Simulation summary

Formula; Symmetry; Functional; Theoretical band gap [eV]
rubidium indium bromide RbInBr₂; P4/mmm; r²SCAN+rVV10; 1.88